DFT results

crystal	symmetry	system	method	remark	result
gallium germanium telluride	R-3m	temperature: 300, grain: 50	Boltzmann equation in PET-MAD, on a structure that the potential relaxed and DFT didn't	-	average lattice thermal conductivity at 300 K for a grain size of 50 nm (BTE, machine-learning potential) 4.85 W/m·K
MgRhTe	F-43m	spin-orbit: if heavy	the Boltzmann equation for a metal (on r2SCAN's electron-phonon coupling, with PBEsol's spin-orbit correction)	-	resistivity due to electron-phonon scattering at 300 K 22.69 μΩ cm; r2SCAN electron-phonon resistivity at 300 K in the lowest-resistivity direction, including any SOC correction 22.69 μΩ cm; ρ_max/ρ_min over directions (r2SCAN, SOC-corrected where applicable) 1.00; r2SCAN electron mean free path at 300 K, including any spin-orbit correction 5.8 nm; r2SCAN Drude scattering time τ of electrons at 300 K, including any SOC correction 8.6 fs; r2SCAN resistivity of a square wire of width 8 nm at 300 K, including any spin-orbit correction 36.8 μΩ cm
As4CaCuLuZn3	P3m1	(11-20) facet	DFT-r2SCAN	-	surface formation energy 0.83 J/m^2
Cr3LaO6	Pnma	-	r2SCAN+U	-	largest site-resolved magnetic moment 2.44 μ_B; μ_0M_s 0.00 T; ferromagnetic stabilization energy relative to the lowest competing magnetic order -29 meV per magnetic atom
tetrafluorophosphorane	Pnma	-	r2SCAN+rVV10	-	modulus of elasticity in shear 7 GPa; Young's modulus of elasticity 18 GPa
KS4SnY	P2_1/c	-	HSEsol	-	E_form -1.37 eV per atom
CsSe2V	P-1	-	DFT-r2SCAN	-	incompressibility 14 GPa
Ga5V2	P4/mbm	-	DFT-r2SCAN	-	modulus of elasticity in shear 84 GPa; Young's modulus of elasticity 201 GPa
NaCaSnBrCl4	Cm	-	r2SCAN+rVV10	-	computed E_gap 2.30 eV
Bi5Li3NiSr	P4/nmm	-	r2SCAN, for the best-conducting or the mean polarisation	above a zero of ε1 at 4.82 eV that is too damped to count	energy ħω_pl of the lowest plasma resonance (highest-conductivity or mean polarisation) 12.16 eV
PbHfSe3	Pnma	temperature: 600, bands: hse06, carriers: electrons, doping: 19	AMSET without the carriers' screening of phonons (r2SCAN's bands fitted to HSE06's, with spin-orbit coupling)	-	n-type Seebeck coefficient S (10¹⁹ cm⁻³, 600 K, AMSET) -483 μV/K; (S²σ)_max (n-type, T = 600 K, AMSET) 13.3 μW/(cm K²); maximum n-type power factor along the best axis at 600 K (AMSET) 29.7 μW/(cm K²); best-to-worst-axis S²σ ratio at 600 K from AMSET, at the electron concentration that maximizes the best-axis S²σ 189.9; peak n-type ZT at 600 K with an assumed lattice thermal conductivity 0.58
La6Ni3P16Pd3S	P-43n	gap: HSE06, wavelength: 248, period: 100, width: 30, height: 150	r2SCAN, with independent particles	-	refractive index n of the film at 248 nm 2.35; k_film(248 nm) 2.20
BeCs2GeTe4	Fddd	(001) facet	r2SCAN+rVV10	-	surface formation energy 0.14 J/m^2
Be2Si5S12	P-42m	temperature: 300	Boltzmann equation in PET-MAD, on a structure that the potential relaxed and DFT didn't	-	ratio of coherences' conductivity κC to total lattice thermal conductivity at 300 K (Boltzmann equation, machine-learned force field) 4.20 %; four-phonon scattering fraction for heat-carrying phonons at 300 K (BTE, MLIP) 8.6 %; MFP below which phonons contribute 50% of κ_lat at 300 K (ML potential, BTE) 32.0 nm; phonon thermal conductivity along a at 300 K from the BTE with MLIP force constants 4.14 W/m·K; MLIP-based phonon thermal conductivity in the b direction at 300 K from Boltzmann transport theory 4.14 W/m·K; c-axis lattice thermal conductivity at 300 K from the Boltzmann transport equation with a machine-learned potential 10.73 W/m·K
CrFeB8	P21/c	-	DFT-r2SCAN	-	volume 7.3 Å³/atom
Ga2LiPd	Fm-3m	-	phonons alone in PBEsol, at 300 K	-	electron mean free path at 300 K 11.7 nm
AlC2V3	P6_3/mmc	-	DFT-r2SCAN	-	E_form -0.61 eV per atom
BCuO2	I-4m2	-	DFT-r2SCAN	-	magnetic moment 0.00 μ_B/atom
BiNb	P4/nmm	-	DFT-r2SCAN	-	electrical resistivity due to phonon scattering at 300 K in the direction of highest conductivity, calculated with r²SCAN 36.91 μΩ cm; r2SCAN electrical resistivity anisotropy ratio (max/min) 2.95; Ziman resistivity ρe-ph at T = 77 K (r²SCAN) 8.89 μΩ cm; r2SCAN phonon-limited TCR at 300 K 0.351 % per K; Drude relaxation time at 300 K (r2SCAN) 8.0 fs; r2SCAN plasma frequency 3.58 eV
AuSbTe3	R3m	-	r2SCAN+D4	-	incompressibility 63 GPa
La3O6V	Cmc2_1	-	r2SCAN+U	-	E_form -3.45 eV per atom
Ba3Se8V2	I-43d	-	DFT-r2SCAN	-	volume 32.8 Å³/atom
BaCaFe2N2	P-4m2	-	DFT-r2SCAN	-	magnetic moment 0.00 μ_B/atom
Cu3Se2S2	I213	(110) surface	DFT-r2SCAN	-	surface formation energy 0.10 J/m^2